DFT results

At the LAK level, RhSbTe (space group Pmn2₁) shows a reflectance at 589 nm of 51.84 %, a refractive index at 589 nm of 4.837, an extinction coefficient at 589 nm of 2.471, a refractive index at 193 nm of 1.507 and an extinction coefficient at 193 nm of 1.673. According to PET-OMat-S (machine-learned potential), intermetallic TiMo₂Al₂ (space group P4/mbm) has an elastic constant C44 of 100.4 GPa, a Poisson's ratio (Hill average) of 0.270, a longitudinal speed of sound in a polycrystal of 6.680 km/s, a transverse speed of sound in a polycrystal of 3.748 km/s and an elastic Debye temperature of 496.3 K.